{"compound": "CaZr4Zn5", "space_group": "P4/mmm", "system": "(110) facet, film 9.5 angstroms in thickness", "method": "MS-B86bl", "density of states within about 0.2 eV of the Fermi level [states/eV per atom]": 0.819}
{"compound": "Ti4Mo", "space_group": "I4/m", "system": "(100) facet, film 10.7 angstroms in thickness", "method": "MS1", "density of states within about 0.2 eV of the Fermi level [states/eV per atom]": 1.496}
{"compound": "Rh2CuAl3", "space_group": "P4/mmm", "system": "(110) surface, 8.3 Å film", "method": "DFT-PBEsol", "density of states within about 0.2 eV of the Fermi level [states/eV per atom]": 0.505}
{"compound": "FeCo6Ni2", "system": "film, in (001) orientation,, around 10 Å in thickness, indices relative to the ordered structure's axes, outermost Co exchanged for Pt", "method": "DFT (LDA)", "density of states within about 0.2 eV of the Fermi level [states/eV per atom]": 1.302, "spin polarisation near the Fermi level [%]": -55.21, "largest spin moment on one atom [μB]": 2.645}